DFT results

Ba8Rh3S (space group R-3m, #166) by r2SCAN+rVV10 → net moment 0.17 μB/atom
K3Ag3As2 (space group R-3m, #166), C dopant on an As site by r2SCAN+rVV10 with HSE06 band edges → zero phonon line (hole capture at charge -1) 1.04 eV, relaxation energy (hole capture at charge -1) 0.27 eV, mean phonon energy (hole capture at charge -1) 28 meV, lower bound on the Huang Rhys factor (hole capture at charge -1) 9.6, classical barrier to nonradiative capture (hole capture at charge -1) 0.57 eV, emission peak if radiative (hole capture at charge -1) 0.78 eV
SiS2 (space group P21/c, #14), Ti dopant on a Si site, in the growth regime where the defect forms most readily by r2SCAN+rVV10 with HSE06 band edges → formation energy with Fermi level in mid gap 0.96 eV
MgGaMoO4 (space group Imma), (001) surface, ending in Mg2O4 over Ga, from the bulk band edges by HSE06 → ionization energy 5.50 eV
c-BN, defect pair of the B vacancy and an O dopant on a N site by PBE0 → transition level above valence band (+1/0) 1.01 eV, transition level above valence band (0/-1) 2.59 eV, transition level above valence band (-1/-2) 3.27 eV
Rb2Os3O5Cl7 (space group C2/c, #15) by r²SCAN → energy of formation -1.25 eV/atom
Sc4C3 (space group I-43d, #220), (110) facet, terminated by half a plane of C, with C and Sc beneath by r²SCAN → work function 3.71 eV
Ca3Al2As4 (space group C2/c, #15), As-on-Al antisite by HSE06 (remark: further charges may be stable) → transition level above valence band (+2/+1) 0.16 eV, transition level below conduction band (+2/+1) 1.57 eV, transition level above valence band (+1/0) 0.33 eV, transition level below conduction band (+1/0) 1.40 eV, transition level above valence band (0/-2) 1.13 eV, transition level below conduction band (0/-2) 0.60 eV